DFT results

HISS run on MAX-phase InZr2N, +1.6% (0001) biaxial strain, out-of-plane dimension fixed finished: N(E) within ~0.2 eV of E_F = 0.349 states/eV per atom, strain energy = 9.749 meV atom⁻¹, average in-plane stress (tensile positive) = 5.526 GPa
PBEsol+SOC run on AsTe (Fm-3m), +0.5% uniaxial strain parallel to [001] finished: N(E) within ~0.2 eV of E_F = 0.506 states/eV per atom, Fermi-surface average of v_F = 15.11 10⁵ m/s, strain energy = 0.254 meV atom⁻¹, uniaxial tensile stress (negative in compression) = 0.683 GPa
rev-vdW-DF2 run on simple cubic bismuth (Pm-3m) finished: N(E) within ~0.2 eV of E_F = 0.581 states/eV per atom, Fermi-surface average of v_F = 16.23 10⁵ m/s
HSE03 run on SnNi6Sr2 (C2/m), +0.5% uniaxial strain parallel to [100] finished: N(E) within ~0.2 eV of E_F = 0.353 states/eV per atom, strain energy = 0.092 meV atom⁻¹, uniaxial tensile stress (negative in compression) = 0.202 GPa
HSE06 run on Nb2Cr3Mo4 (P-3m1) finished: N(E) within ~0.2 eV of E_F = 0.443 states/eV per atom
r2SCAN run on PdLaSi2 (Cmcm), +1.5% (001) biaxial strain finished: N(E) within ~0.2 eV of E_F = 0.386 states/eV per atom, strain energy = 4.755 meV atom⁻¹, average in-plane stress (tensile positive) = 2.574 GPa
vdW-DF2 run on PbFe2Si (P4/mmm) finished: N(E) within ~0.2 eV of E_F = 0.747 states/eV per atom, Fermi-surface average of v_F = 3.375 10⁵ m/s, spin polarization near the Fermi level = -46.92 %, maximum local spin moment = 1.786 μB
HSE06 run on yttrium phosphide (Cmcm) finished: N(E) within ~0.2 eV of E_F = 0.034 states/eV per atom